DFT results

Compound  Symmetry  Case  Method  Result
BaSrMnO4  I4mm  -  PBEsol+U  maximum spin magnetic moment on a single atom 3.034 μ_B
ErZrCo2 intermetallic  Fm-3m  +3% equibiaxial strain in (110), other strain components zero  GGA-PBEsol  maximum spin magnetic moment on a single atom 2.593 μ_B; half-trace of the in-plane stress tensor (compression negative) 7.133 GPa
rubidium sodium manganese hydride Rb2NaMnH6  P-3m1  -  r²SCAN  maximum spin magnetic moment on a single atom 1.637 μ_B
silver manganese indium telluride AgMnInTe3  Cm  120° spin spiral  r²SCAN  maximum spin magnetic moment on a single atom 4.360 μ_B; relative total energy (ferromagnetic start = 0) -24.62 meV per Mn atom